compound	space group	case	method	remark	result	observed
Ga3AlIn2N6	No. 157	(10-10) facet, slab thickness = 4.9 Å	DFT-PBEsol	-	surface energy 1.72 J/m²	-
PdP2	No. 15	-	DFT-PBEsol	-	lattice constant a 6.784 Å; lattice constant b 5.854 Å; lattice constant c 5.863 Å; density 5.665 g/cm³; mean distance to the nearest neighbour 2.254 Å; β of the conventional cell 122.0 °	density = 5.631 g/cm³ (monoclinic, single crystal, X-ray density, single-crystal X-ray diffraction)
Cu3Sn	P63/mmc	(0001) surface, 6.4 Å film	DFT-r2SCAN	-	work function 4.64 eV	-
SiGeN2O	No. 4	-	DFT-r2SCAN	-	volume 12.8 Å³ per atom	-
Nb2Cr2CN	No. 11	-	DFT-r2SCAN	-	lattice constant a 6.107 Å; lattice constant b 3.046 Å; lattice constant c 7.298 Å	-
Heusler MgNi2Sn	-	(110) facet, slab thickness = 4.4 Å	revPBE	doubtful: it includes the strain energy of another functional's geometry	surface energy 0.82 J/m²	-
Ba2BiTaO6	No. 6	neutral H interstitial defect, 30-atom supercell, referenced to the pure elements	r2SCAN+D3(BJ)-ATM	doubtful: it includes the strain energy of another functional's geometry	formation energy 1.39 eV	-
In3Ga3AsP4Sb	No. 6	-	DFT-PBE	-	density 4.737 g/cm³; mean distance to the nearest neighbour 2.489 Å; lattice constant a 7.230 Å; lattice constant b 4.166 Å; lattice constant c 10.18 Å; β of the conventional cell 90.65 °	-